Simulation summary

At the DFT (r2SCAN) level, a CeRe4Al2(010) slab (Cmmm) shows a surface energy γ of 1.49 J/m².
According to DFT (r2SCAN), a Cr3Ta7O19(010) slab (Pm) has a surface energy γ of 1.48 J/m².
At the DFT (r2SCAN) level, the (110) surface of GeS2 (Ibam) shows a surface energy γ of 0.03 J/m².
According to DFT (r2SCAN), an Au3Ga4Al2(10-12) slab (P-3m1) has a surface energy γ of 0.93 J/m².
At the r2SCAN+rVV10 level, a C13Sb2H2Br6(018) slab (P-1) shows a surface energy γ of 0.15 J/m².
At the DFT (r2SCAN) level, a LaHg2(21-30) slab (P63/mmc) shows a surface energy γ of 0.77 J/m².
At the DFT (r2SCAN) level, a Ti2AlN MAX phase(20-21) slab shows a surface energy γ of 2.33 J/m².
According to r2SCAN+U, a FeGaO3(11-20) slab (P63/mmc) has a surface energy γ of 1.12 J/m².
At the DFT (r2SCAN) level, the (130) surface of Sc3Nb2Fe8Zn2 (I-4) shows a surface energy γ of 2.09 J/m².
According to DFT (r2SCAN), the (101) surface of Sr9La6Al6Tc4O35 (Immm) has a surface energy γ of 1.44 J/m².
At the DFT (PBEsol) level, the (10-2) surface of YFeCuGe2 (P21/m) shows a surface energy γ of 1.47 J/m².
According to DFT (r2SCAN), a CoPd5SiB(110) slab (Pmc21) has a surface energy γ of 1.57 J/m².
At the DFT (r2SCAN) level, a Ti2N2S(0001) slab (P-3m1) shows a surface energy γ of 0.70 J/m².
At the DFT (r2SCAN) level, a Nb3Mn3ZnSi2(10-11) slab (P-6) shows a surface energy γ of 2.44 J/m².
At the DFT (r2SCAN) level, an Ag2TaSbO6(21-31) slab (R-3) shows a surface energy γ of 1.09 J/m².
According to DFT (r2SCAN), a Ta3N4(110) slab (I-43d) (remark: perhaps lowered by a distortion) has a surface energy γ of 0.43 J/m².
According to DFT (r2SCAN), a Fe2Co4NiBe(100) slab (P4/mmm) has a surface energy γ of 2.45 J/m².
At the DFT (r2SCAN) level, a Ti3NbFe6Sb4(201) slab (Cmm2) shows a surface energy γ of 1.53 J/m².
According to DFT (r2SCAN), the (110) surface of chalcopyrite CuGaS2 (I-42d) has a surface energy γ of 0.54 J/m².
At the r2SCAN+rVV10 level, the (3-1-21) surface of PdTe6O13 (R-3) shows a surface energy γ of 0.52 J/m².
According to DFT (r2SCAN), a Nb6WBi(211) slab (F4132) has a surface energy γ of 2.09 J/m².
According to DFT (PBEsol), a ThCr2Ge2(001) slab (I4/mmm) has a surface energy γ of 1.87 J/m².
According to DFT (r2SCAN), a TaNiB(11-20) slab (P-62m) (NSP calculation) has a surface energy γ of 3.40 J/m².
At the DFT (r2SCAN) level, an orthorhombic Mn2B(011) slab shows a surface energy γ of 2.38 J/m².